With HSE06+D3(BJ), we obtain for LaCl2I (R-3m, no. 166) a computed direct band gap of 3.783 eV, a hole effective mass (harmonic mean over directions) of 1.358 m₀, an isotropic shear modulus μ (Hill approximation) of 8.31 GPa, a modulus of elasticity (Hill average) of 22.95 GPa, an elastic constant C11 of 67.39 GPa and an elastic constant C12 of 57.37 GPa.
With optB88-vdW, we obtain for Hf2PtSe4Te2 (P3m1, no. 156) (remark: doubtful: it includes the strain energy of another functional's geometry) an E_f of -0.93 eV per atom.
With AM05, we obtain for Sc2SiTe (R-3m, no. 166) a minimum optical phonon frequency ω_min at the Γ point (imaginary modes negative) of 142.9 cm^-1.
With G0W0+BSE, we obtain for titanium orthosilicate (I-4, no. 82) (biaxially strained by +3% in the (001) plane, cell otherwise fixed) a ground-state direct-exciton binding energy of 2.253 eV, a lowest bright exciton energy of 5.552 eV and an index of refraction n at a wavelength of 589 nm accounting for electron-hole attraction of 1.612.
With DFT-HSE06, we obtain for MoAlC (P4/nmm, no. 129) (remark: doubtful: it includes the strain energy of another functional's geometry) an E_f of 0.14 eV per atom.
Calculations on SnGe5Si2 (Cmm2) with GFN1-xTB (tight binding) (remark: without LO-TO splitting) yield a highest optical phonon frequency at Γ of 333 cm^-1.
With MS2, we obtain for cubic tricopper nitride (biaxially strained by +2.4% in the (110) plane, cell otherwise fixed) a strain energy per atom of 12.34 meV/atom and a half-trace of the in-plane stress tensor (compression negative) of 6.365 GPa.
With DFT-PBEsol, we obtain for Zr3Pd4As4 (I-42m, no. 121) a volume of 19.8 A^3/atom.
Calculations on MgZn3O4 (P-4m2, no. 115) (biaxially strained by +1% in the (001) plane) with DFT-PBEsol yield a minimum optical phonon frequency ω_min at the Γ point (imaginary modes negative) of 104.8 cm^-1, a lattice thermal conductivity at 300 K, averaged over x, y and z of 30.70 W/(m·K), a κL perpendicular to c at 300 K of 33.53 W/(m·K), a c-axis lattice thermal conductivity at 300 K of 25.04 W/(m·K) and a mean phonon thermal conductivity κph at 300 K, excluding phonon-isotope scattering of 33.04 W/(m·K).
With DFT-HSE06, we obtain for ZrGaSi2 (I4/mmm, no. 139) a mean density of states in a window of roughly ±0.2 eV centred on EF of 0.469 states/eV per atom and an avg. Fermi velocity vF of 5.636 10⁵ m/s.
With PET-OMAD-S+D3(BJ) (machine-learned potential), we obtain for LiCuInAlS4 (I-4) an isotropic shear modulus μ (Hill approximation) of 22.60 GPa, a modulus of elasticity (Hill average) of 60.77 GPa, an elastic constant C11 of 81.35 GPa, an elastic constant C12 of 54.50 GPa, an elastic constant C13 of 56.19 GPa and an elastic constant C33 of 89.42 GPa.
With DFT-PBEsol, we obtain for CdZn2O3 (Cmc21) a volume of 13.1 A^3/atom.